We ran r2SCAN on Li2YNpO6 in R-3 and found that its distance to the next conduction band is 0.81 eV, its hole mass is 3.7 m_e, its hole density of states mass is 19 m_e, its effective density of valence states at 300 K is 2e+21 per cm³ and its distance to the next valence band is 0.01 eV.